Simulation summary

| Formula | Space group | System | Method | Mean outward shift of the defect site's first shell of neighbours [Å] | Largest shift of a host atom [Å] |
|---|---|---|---|---|---|
| SrZn3Ga | I4mm, tetragonal | neutral Sr-site vacancy (V_Sr), supercell of 25 atoms | r2SCAN meta-GGA | -0.044 | 0.359 |
| Cr4GeSe8 | F-43m, cubic | neutral Cr-site vacancy (V_Cr), supercell of 26 atoms | DFT (PBEsol) | 0.061 | 0.218 |
| Sc2InN | Cmcm, orthorhombic | neutral N-site vacancy (V_N), supercell of 32 atoms | r2SCAN meta-GGA | 0.089 | 0.133 |
| ordered SnPtS3.5Te0.5 | Cm, monoclinic | neutral Te on the Sn site (Te_Sn) (next to 5 S and 1 Te), supercell of 24 atoms | r2SCAN meta-GGA | 0.083 | 0.165 |
| LaAuS2 | Pmma, orthorhombic | neutral Au on the La site (Au_La), supercell of 32 atoms | r2SCAN meta-GGA | -0.060 | 0.469 |
| Pd5InGe | P4/mmm, tetragonal | neutral Ge-site vacancy (V_Ge), supercell of 28 atoms | r2SCAN meta-GGA | -0.069 | 0.070 |
| MoSiC2 | P1, triclinic | neutral Si-site vacancy (V_Si) (site 1 of 3), supercell of 24 atoms | r2SCAN meta-GGA | 0.202 | 0.450 |
| FeCo2S4 | I41/amd | neutral Co vacancy, 28-atom cell | r2SCAN meta-GGA | 0.101 | 0.135 |
| Ra2MgF6 | I4/mmm | neutral F vacancy (2-fold site), 45-atom cell | r2SCAN meta-GGA | 0.081 | 0.081 |
| Hf2In4Ga | P4/mbm, tetragonal | neutral In on the Hf site (In_Hf), supercell of 28 atoms | r2SCAN meta-GGA | 0.030 | 0.105 |
| PtCu3Al | R3m, rhombohedral | neutral Pt on the Cu site (Pt_Cu) (next to 3 Al, 6 Cu and 3 Pt), supercell of 35 atoms | r2SCAN meta-GGA | 0.031 | 0.039 |
| Ca2Pt3CuAl4 | P-4m2, tetragonal | neutral Pt-site vacancy (V_Pt) (4-fold site), supercell of 30 atoms | r2SCAN meta-GGA | -0.265 | 0.291 |